Calculated properties

| crystal | space group | system | functional | remark | result |
|---|---|---|---|---|---|
| In3Ga3P4As2 | Pmm2 | neutral As vacancy (next to 2 Ga and 2 In), 24-atom cell, from the pure elements | MACE-MPA-0 (machine-learned potential) | - | formation energy 1.99 eV |
| YRu₂Ga₂B (yttrium ruthenium gallium boride) | P4/mmm, #123 | - | PBEsol | - | density of states within about 0.4 eV of the Fermi energy 0.373 states/eV per atom |
| diyttrium carbide (Y₂C) | Fd3̄m, #227 | - | r2SCAN | - | a-axis lattice constant 10.35 angstrom; crystallographic density Dx 4.554 g/cm³; average nearest-neighbor distance 2.497 angstrom; shortest interatomic distance d_min 2.497 angstrom |
| V4N2PAs | P-6m2 | (11-20) surface, 4.5 Å film | optB88-vdW | - | electron work function 4.69 eV |
| HgGeSe(112̄0) surface | P3m1, #156 | 3.9 Å thick film | r2SCAN | - | ionization energy 5.07 eV |
| BaRuP (barium ruthenium phosphide) | P4/nmm, #129 | (100) slab, 8.1 Å thick film | HSE06 | - | density of states within about 0.2 eV of the Fermi energy 0.544 states/eV per atom |
| CoPt8 | I4/mmm | (110) surface, 11.7 Å film | PBEsol | - | electron work function 5.66 eV |
| PdAl₂ intermetallic | Fm3̄m, #225 | titanium replacing aluminum, 1 of 32 replaced | LDA | doubtful: it includes the strain energy of another functional's geometry | ΔE_sub 0.91 eV |
| SrAu8Ag3 | Cm | Li substituting for Ag (next to 4 Ag and 12 Au), 11.1% Li | HSE06 | - | density of states within about 0.4 eV of the Fermi energy 0.204 states/eV per atom |
| InAlNSb | P3m1, #156 | neutral nitrogen-site vacancy (next to 1 Al), 32-atom supercell, referenced to the pure elements | r2SCAN | - | formation energy 1.30 eV |
| Y₃ZnAl₂ intermetallic | P4/mmm, #123 | nickel replacing aluminum, 1 of 8 replaced | HSEsol | - | density of states within about 0.4 eV of the Fermi energy 0.473 states/eV per atom |
| Ni2AlO4 | I41/amd | - | WC | - | density of states within about 0.4 eV of the Fermi energy 0.583 states/eV per atom; spin polarization near the Fermi level 58.61 %; maximum local spin moment 1.195 μ_B |
| AuCoF6 | P-1 | - | PBEsol+SOC | - | net spin moment 0.50 Bohr magnetons per atom |
| Ti3Cu4Ge2 | P-62m | (10-10) surface, 15.9 Å film | r2SCAN+rVV10 | doubtful: it includes the strain energy of another functional's geometry | surface energy 2.29 J/m2 |
| YbBi₂O₄Cl | P4/mmm, #123 | neutral ytterbium-site vacancy, 32-atom supercell, referenced to the pure elements | TPSS | doubtful: it includes the strain energy of another functional's geometry | formation energy 11.63 eV |
| SrP4 | P-1 | - | HSE06 | - | calculated largest eigenvalue gap in the neighborhood of the Fermi level 0.904 eV; calculated energy of the lowest unoccupied state relative to the highest occupied state 0.904 eV |
| MoNiAs (molybdenum nickel arsenide) | P6̄2m, #189 | (101̄0) slab, 20.6 Å thick film | LDA | doubtful: it includes the strain energy of another functional's geometry | surface energy 2.33 J/m2 |
| CrAl₇ intermetallic | Fm3̄m, #225 | neutral aluminum-site vacancy (next to 10 Al and 2 Cr), cell size N_atoms = 32 | AM05 | doubtful | cell spin magnetic moment 11.97 μ_B |
| BaCaSb | P4/nmm | (001) surface, 17.6 Å film | HSE12s | - | density of states within about 0.2 eV of the Fermi energy 1.581 states/eV per atom |
| niobium ditelluride (NbTe₂) | P6₃/mmc, #194 | ultrathin sheet, number of layers: 2 | rev-vdW-DF2 | doubtful | electron work function 5.39 eV |
| NbNi4Al5 | P4/mmm | (101) surface, 8.4 Å film | r2SCAN+rVV10 | - | electron work function 4.45 eV |
| Ag₂Te₂Se | C2/m, #12 | - | PBEsol | - | a-axis lattice constant 7.186 angstrom; lattice parameter b 4.085 angstrom; c-axis length 8.927 angstrom; crystallographic density Dx 7.244 g/cm³; average nearest-neighbor distance 2.754 angstrom; conventional unit cell angle β 105.9 degrees |
| 211 MAX phase Nb₂AlC | - | beryllium replacing aluminum, 1 of 8 replaced | PET-OMat-S (machine-learned potential) | - | ΔE_sub 1.27 eV |
| Zr₄Ru intermetallic | P1̄, #2 | - | BEEF-vdW | - | density of states within about 0.4 eV of the Fermi energy 1.111 states/eV per atom |